[HSE06 hybrid DFT] Ge2ICl3 (space group P2_1/m): calculated electronic band gap = 2.93 eV
[phonons alone in PBEsol, at 300 K] LaMgNi3Cu (space group R3m): electronic mean free path ℓ at T = 300 K = 13.8 nm
[r2SCAN meta-GGA] Na2Nb3O6 (space group P-62m): atomic volume = 12.0 Å³/atom
[r2SCAN+rVV10] AlF3 (space group I4_132): formation enthalpy = -3.75 eV per atom; vs experiment: AlF3 (R-3c): formation enthalpy -3.879 eV/atom (single crystal, 298 K)